1. amorphous SiO$_2$ surface with an OH density of 4.1 nm⁻², reaction Ru(tmm)(CO)3 → Ru(tmm)(CO)2* + CO (Ru(tmm)(CO)3 = tricarbonyl(trimethylenemethane)ruthenium) at a full inhibitor layer of tris(dimethylamino)(methyl)silane (bound by SiMe(NMe2)3 + H* → SiC5H15N2* + C2H7N; 1.4 per nm²), less one molecule per cell,, 1.45 nm² cell, gas at 10 Pa: transition-state theory on ωB97M-V//r2SCAN+rVV10 (remark: not checked against measurements; an unconfirmed saddle; one patch of a glass that a learned potential made; the slab has a lower form; with estimated vibrations) log10 of the rate constant of the reaction from the adsorbed state in s⁻¹ (250 °C) -3.8